Calculated properties

| Crystal | Space group | System | Theory | Result | experiment |
|---|---|---|---|---|---|
| CaPb4Te5 | No. 87 | - | SCAN | optical absorption threshold at 10 per micron 1.532 eV; reflectance (589 nm) 61.79 %; index of refraction n for 589 nm light 5.348; extinction coefficient k at 589 nm 3.961; index of refraction n for 193 nm light 0.846; extinction coefficient k at 193 nm 1.481 | - |
| Cs4Te3Se | No. 6 | - | revTPSS | optical absorption threshold at 10 per micron 1.833 eV; reflectance (589 nm) 20.52 %; index of refraction n for 589 nm light 2.304; extinction coefficient k at 589 nm 0.824; index of refraction n for 193 nm light 1.439; extinction coefficient k at 193 nm 1.316 | - |
| In2GaAlN4 | No. 38 | +1% uniaxial strain parallel to [100] | PBEsol | optical absorption threshold at 10 per micron 2.467 eV; reflectance (589 nm) 21.42 %; index of refraction n for 589 nm light 2.662; extinction coefficient k at 589 nm 0.374; index of refraction n for 193 nm light 2.273; extinction coefficient k at 193 nm 1.535 | - |
| Sr2HfPtO6 | No. 225 | at 10 gigapascals | r2SCAN | optical absorption threshold at 10 per micron 4.530 eV; reflectance (589 nm) 15.52 %; index of refraction n for 589 nm light 2.300; extinction coefficient k at 589 nm 0.000 | - |
| CrSi2 | Fddd | +1.12% shear strain between [010] and [100] | TASK | optical absorption threshold at 10 per micron 1.126 eV; reflectance (589 nm) 51.12 %; index of refraction n for 589 nm light 4.869; extinction coefficient k at 589 nm 2.323; index of refraction n for 193 nm light 2.980; extinction coefficient k at 193 nm 3.287 | CrSi2 (P6222): refractive index 5.697 (at 13776 nm, polycrystalline film) |
| SnCdSSe | No. 10 | -2.4% biaxial strain parallel to (001) | mBJ | optical absorption threshold at 10 per micron 1.747 eV; reflectance (589 nm) 45.40 %; index of refraction n for 589 nm light 4.514; index of refraction n for 193 nm light 1.172; extinction coefficient k at 193 nm 1.927 | - |
| RbAlSe2O8 | P-3m1 | at 8 GPa | RS-DDH | optical absorption threshold at 10 per micron 8.379 eV; reflectance (589 nm) 5.377 %; index of refraction n for 589 nm light 1.604; extinction coefficient k at 589 nm 0.000; index of refraction n for 193 nm light 1.728; extinction coefficient k at 193 nm 0.000 | - |
| ScHSSe | No. 36 | - | r2SCAN+D3(BJ) | optical absorption threshold at 10 per micron 2.478 eV; reflectance (589 nm) 23.52 %; index of refraction n for 589 nm light 2.875; index of refraction n for 193 nm light 1.663; extinction coefficient k at 193 nm 1.180 | - |
| Cs6OS2 | No. 164 | at 0.5 gigapascals | PBEsol | optical absorption threshold at 10 per micron 2.822 eV; reflectance (589 nm) 17.69 %; index of refraction n for 589 nm light 2.452; extinction coefficient k at 589 nm 0.000; index of refraction n for 193 nm light 1.511; extinction coefficient k at 193 nm 0.843 | - |
| CaSeF6 | C2/m | - | PBEsol | optical absorption threshold at 10 per micron 4.685 eV; reflectance (589 nm) 6.695 %; index of refraction n for 589 nm light 1.698; extinction coefficient k at 589 nm 0.000; index of refraction n for 193 nm light 1.766; extinction coefficient k at 193 nm 0.031 | - |
| V2MoO8 | No. 35 | - | GW (G0W0 from PBE) | optical absorption threshold at 10 per micron 3.488 eV; reflectance (589 nm) 19.04 %; index of refraction n for 589 nm light 2.548; extinction coefficient k at 589 nm 0.000; index of refraction n for 193 nm light 1.736; extinction coefficient k at 193 nm 1.326 | - |
| AlBiSe | No. 62 | - | PBEsol+D3 | optical absorption threshold at 10 per micron 1.894 eV; reflectance (589 nm) 41.73 %; index of refraction n for 193 nm light 1.292; extinction coefficient k at 193 nm 2.068 | - |
| AgAl3In2Se8 | No. 81 | - | GW (G0W0 from HSE06) | optical absorption threshold at 10 per micron 3.817 eV; reflectance (589 nm) 18.50 %; index of refraction n for 589 nm light 2.510; extinction coefficient k at 589 nm 0.000; index of refraction n for 193 nm light 2.587; extinction coefficient k at 193 nm 1.572 | - |
| B5AlN4P2 | No. 146 | - | r2SCAN | optical absorption threshold at 10 per micron 3.602 eV; reflectance (589 nm) 21.64 %; index of refraction n for 589 nm light 2.740; extinction coefficient k at 589 nm 0.000; index of refraction n for 193 nm light 2.694; extinction coefficient k at 193 nm 1.435 | - |
| lithium orthoarsenate | No. 218 | +3% equibiaxial strain in (001), other strain components zero | PBE0-1/3 | optical absorption threshold at 10 per micron 8.189 eV; reflectance (589 nm) 5.155 %; index of refraction n for 589 nm light 1.587; extinction coefficient k at 589 nm 0.000; index of refraction n for 193 nm light 1.736; extinction coefficient k at 193 nm 0.000 | - |
| AuTlI4 | No. 12 | - | HSEsol | optical absorption threshold at 10 per micron 1.645 eV; reflectance (589 nm) 31.79 %; index of refraction n for 589 nm light 2.594; extinction coefficient k at 589 nm 1.515; index of refraction n for 193 nm light 1.502; extinction coefficient k at 193 nm 1.505 | - |
| BAl2N2As | No. 156 | - | vdW-DF2 | optical absorption threshold at 10 per micron 3.418 eV; reflectance (589 nm) 21.74 %; index of refraction n for 589 nm light 2.747; extinction coefficient k at 589 nm 0.017; index of refraction n for 193 nm light 2.596; extinction coefficient k at 193 nm 1.652 | - |
| Ca3In2O6 | No. 139 | fixed Sr3In2O6 cell | PBEsol | optical absorption threshold at 10 per micron 3.340 eV; reflectance (589 nm) 15.21 %; index of refraction n for 589 nm light 2.221; extinction coefficient k at 589 nm 0.320; index of refraction n for 193 nm light 1.836; extinction coefficient k at 193 nm 1.403 | - |
| BaAlCuS3 | No. 63 | - | vdW-DF2 | optical absorption threshold at 10 per micron 2.316 eV; reflectance (589 nm) 27.07 %; index of refraction n for 589 nm light 3.152; extinction coefficient k at 589 nm 0.222; index of refraction n for 193 nm light 2.455; extinction coefficient k at 193 nm 2.103 | - |
| oxygen | No. 63 | - | HLE17 | optical absorption threshold at 10 per micron 1.623 eV; reflectance (589 nm) 38.90 %; index of refraction n for 589 nm light 3.639; extinction coefficient k at 589 nm 1.518; index of refraction n for 193 nm light 3.251; extinction coefficient k at 193 nm 2.578 | O2 (solid): refractive index 1.25 (4 K) |
| alpha-stannous selenide | - | shear strain of +2.4% between the [100] and [010] directions | GAM | optical absorption threshold at 10 per micron 1.459 eV; reflectance (589 nm) 49.35 %; index of refraction n for 589 nm light 4.704; extinction coefficient k at 589 nm 2.149; index of refraction n for 193 nm light 0.875; extinction coefficient k at 193 nm 2.021 | unstrained SnSe (Pnma): refractive index 3.595 (extrapolated to infinite wavelength) |
| Pb4CdS3Se2 | I4/mmm | - | HSE06 | optical absorption threshold at 10 per micron 1.984 eV; reflectance (589 nm) 40.40 %; index of refraction n for 589 nm light 4.404; extinction coefficient k at 589 nm 0.596; index of refraction n for 193 nm light 1.048; extinction coefficient k at 193 nm 1.748 | - |
| Ba4Ga6O12S | I-43m | - | DD-r2SCANH | optical absorption threshold at 10 per micron 6.286 eV; reflectance (589 nm) 6.295 %; index of refraction n for 589 nm light 1.670; extinction coefficient k at 589 nm 0.000; index of refraction n for 193 nm light 2.092; extinction coefficient k at 193 nm 0.207 | - |
| Mg3Al2P4 | No. 15 | at 1.5 gigapascals | HSE06 | optical absorption threshold at 10 per micron 3.417 eV; reflectance (589 nm) 25.64 %; index of refraction n for 589 nm light 3.051; extinction coefficient k at 589 nm 0.000; index of refraction n for 193 nm light 1.890; extinction coefficient k at 193 nm 2.859 | - |